DFT results

According to r²SCAN, Mo3Re2C (P4132) has a volume of 13.7 Å^3/atom. At the r²SCAN level, K4NbB3N6 (Im-3m) shows an incompressibility of 115 GPa. According to r2SCAN+U+rVV10, Fe2O(SO4)2 (C2/m) has a magnetization M of 0.00 μB per atom. According to r2SCAN+rVV10, CdTe (P-3m1) has a magnetization M of 0.00 μB per atom. According to r²SCAN, ReFe6B3 (P63mc) has a mass density of 9.16 g/cc, an E_coh of 5.54 eV/atom and an electronic density of states at the Fermi level N(E_F) of 0.427 per eV per atom. According to r²SCAN, a (111)-oriented D03 FeCo3 surface has a γ_surf of 2.63 J/m2. According to r2SCAN+rVV10, PtTi2Te4 (P2/m) has a formation energy from the elements of -0.71 eV/atom. According to r²SCAN, a (110)-oriented LiAlH4 surface (P21/c) has a γ_surf of 0.52 J/m2. At the r²SCAN level, La3LuO6 (P-6m2) shows a formation energy from the elements of -3.56 eV/atom. According to r2SCAN+rVV10, ScAlZrSe5 (Pnma) has a formation energy from the elements of -1.49 eV/atom. At the r²SCAN level, TiWSn2 (I4/mmm) shows a volume of 22.1 Å^3/atom. According to r²SCAN, LaLu2N3 (P-3m1) has a volume of 14.9 Å^3/atom. At the r2SCAN+U level, Sr3CoRuO6 (C2/c) shows a formation energy from the elements of -2.36 eV/atom. According to r²SCAN, Sr2Mo2O5 (Cmmm) has a mass density of 5.95 g/cc, an energy above the lowest-energy combination of other phases of 127 meV atom⁻¹, an E_coh of 5.64 eV/atom and an electronic density of states at the Fermi level N(E_F) of 0.21 per eV per atom. According to HSE, BiInO3 (C2/c) has a computed E_g^dir of 4.22 eV. At the r²SCAN level, Cu2MoO3 (Cm) shows a mass density of 6.62 g/cc, an energy above the lowest-energy combination of other phases of 238 meV atom⁻¹ and an E_coh of 4.81 eV/atom.